Formula; Theory; Conduction band offset Ec(Si0.4375Ge0.5625) − Ec(Si0.21875Ge0.78125) [eV]; Valence band offset Ev(Si0.21875Ge0.78125) − Ev(Si0.4375Ge0.5625) [eV]; Calculated Eg(Si0.21875Ge0.78125) [eV]; Calculated Eg(Si0.4375Ge0.5625) [eV]
junction between Ge0.78125Si0.21875 and Ge0.5625Si0.4375, coherently strained to (001)-oriented Ge; HSE06+SOC; -0.237; 0.123; 0.813; 0.699